Simulation summary

bare Cu(111), (tert-butylimido)tris(dimethylamido)tantalum adsorbed on a full inhibitor layer of aniline (bound by aniline → C6H6N* + ½ H2; 5.4 per nm²), less one molecule per cell,, 1.48 nm² cell
functional: rev-vdW-DF2//r2SCAN+rVV10
remark: not checked against measurements
molecular adsorption energy (negative if bound): -0.61 eV

bare Ru(0001), tricarbonyl(trimethylenemethane)ruthenium adsorbed on a full inhibitor layer of pinacolborane (bound by HBpin → BC6H12O2* + ½ H2; 2.5 per nm²), less one molecule per cell,, 1.57 nm² cell
functional: optB88-vdW//r2SCAN+rVV10
remark: not checked against measurements
molecular adsorption energy (negative if bound): -3.33 eV

OH-terminated disordered RuO₂ layer on Ru(0001) at 3.8 OH/nm², modelling native ruthenium oxide, bis(ethylcyclopentadienyl)ruthenium adsorbed, 1.57 nm² cell
functional: r2SCAN+rVV10
remark: not checked against measurements; one patch of a glass that a learned potential made
molecular adsorption energy (negative if bound): -1.29 eV

bare TiN(100) slab, bis(ethylcyclopentadienyl)ruthenium adsorbed on a full inhibitor layer of imidazole (bound by imidazole → C3H3N2* + ½ H2; 3.9 per nm²), 1.78 nm² cell
functional: optB88-vdW//r2SCAN+rVV10
remark: not checked against measurements
molecular adsorption energy (negative if bound): -1.13 eV

amorphous HfO2 with 6.7 OH per nm², tris(acetylacetonato)ruthenium adsorbed, 2.39 nm² cell
functional: r2SCAN+rVV10
remark: not checked against measurements; one patch of a glass that a learned potential made
molecular adsorption energy (negative if bound): -1.56 eV

bare W(110), tetrakis(dimethylamido)hafnium adsorbed on a full inhibitor layer of benzoic acid (bound by PhCOOH → C7H5O2* + ½ H2; 2.0 per nm²), less one molecule per cell,, 1.48 nm² cell
functional: rev-vdW-DF2//r2SCAN+rVV10
remark: not checked against measurements
molecular adsorption energy (negative if bound): -1.66 eV

amorphous InGaZnO4 with 6.9 OH per nm², MoF6 adsorbed, 1.16 nm² cell
functional: r2SCAN+rVV10
remark: not checked against measurements; a lower, reacted state exists; includes a rearrangement of the surface; one patch of a glass that a learned potential made; the slab has a lower form
molecular adsorption energy (negative if bound): -2.34 eV

β-Si3N4(0001) with 6.0 OH and 6.0 NH per nm², carrying the product of O-H* + MoCp2H2 → O-MoH(C5H5)2* + H2, H2 adsorbed, 1.50 nm² cell
functional: rev-vdW-DF2//r2SCAN+rVV10
remark: not checked against measurements; the slab has a lower form
molecular adsorption energy (negative if bound): -0.08 eV